Formula  Symmetry  System  Theory  Remark  Result
RuNbO4  P21/c  -  GGA-PBE  -  DOS within ~0.4 eV of E_F 0.290 states/eV per atom; energy relative to the Cmmm phase -50.46 meV per atom
Ta₂NbN₃  Pmc2₁  -  GGA-PBE  -  DOS within ~0.4 eV of E_F 0.123 states/eV per atom
NbW₃S₈  Pmm2  -  optB88-vdW  -  DOS within ~0.4 eV of E_F 0.282 states/eV per atom
Ti₃NbO₈  Immm  on the lattice of Ti3VO8  GGA-PBE  doubtful  DOS within ~0.4 eV of E_F 0.345 states/eV per atom
V₃S₄  P6₃/m  +1.6% uniaxial strain along [11-20], other dimensions held  GGA-PBE  -  DOS within ~0.4 eV of E_F 0.624 states/eV per atom; E(ε) − E(0) 1.664 meV per atom; uniaxial stress (tension positive) 2.100 GPa
TaW2MoS8  Pmm2  -  r2SCAN+D3(BJ)  -  DOS within ~0.4 eV of E_F 0.200 states/eV per atom
W₃Mo₅N₈  P-6m2  at 10 GPa  GGA-PBEsol  -  DOS within ~0.4 eV of E_F 0.370 states/eV per atom
Hf3Ta3BC5  Cm  +0.8% biaxial strain in the (001) plane  r²SCAN  -  DOS within ~0.4 eV of E_F 0.246 states/eV per atom